First-principles data

With r2SCAN, we obtain for SrNiPdGa (space group #160) a formation energy per atom of -0.52 eV atom⁻¹. With r2SCAN, we obtain for SrPdO₃ (space group #167) a formation energy per atom of -1.57 eV atom⁻¹. Calculations on WRh (space group #123) with r2SCAN yield a formation energy per atom of -0.16 eV atom⁻¹. Calculations on LaYAg (space group Cmcm) with r2SCAN yield a formation energy per atom of -0.16 eV atom⁻¹. Calculations on Rb₂NaCeF₆ (space group #87) with r²SCAN+U yield a formation energy per atom of -3.54 eV atom⁻¹. With r2SCAN, we obtain for SrP₂ (space group #11) a formation energy per atom of -0.86 eV atom⁻¹. Calculations on Zr₃Co₂AuAl₃ (space group #189) with r2SCAN yield a formation energy per atom of -0.56 eV atom⁻¹. With r²SCAN+U+rVV10, we obtain for Tl₅CoCl₈ (space group #119) a formation energy per atom of -0.96 eV atom⁻¹. With r2SCAN, we obtain for HfTi₂AlN (space group #63) a formation energy per atom of -1.08 eV atom⁻¹. With r²SCAN+rVV10, we obtain for FrGaS₂ (space group #15) a formation energy per atom of -1.23 eV atom⁻¹. Calculations on SrPtAl₃ (space group #107) with r2SCAN yield a formation energy per atom of -0.73 eV atom⁻¹. With r²SCAN+rVV10, we obtain for Y₂AgAuSe₄ (space group #187) a formation energy per atom of -1.28 eV atom⁻¹. Calculations on ReGa4 (space group Im-3m) with r2SCAN yield a formation energy per atom of -0.14 eV atom⁻¹. Calculations on MoB₂O₆ (space group #72) with r2SCAN yield a formation energy per atom of -2.24 eV atom⁻¹. With r²SCAN+rVV10, we obtain for C28H26FeN4O18 (space group P-1) a formation energy per atom of -0.55 eV atom⁻¹. Calculations on NZP-type NaZr₂(AsO₄)₃ with r2SCAN yield a formation energy per atom of -2.27 eV atom⁻¹.